Calculated properties

- HfZr₃Ni₂Ge₂Si₂ (Cm), -3% biaxial strain in the (010) plane: r2SCAN meta-GGA lattice constant a 9.535 Å, b lattice parameter 4.010 Å, c lattice constant 9.309 Å, ρ_calc 8.151 g/cc, mean NN distance 2.465 Å, min. Hf–1NN distance 2.702 Å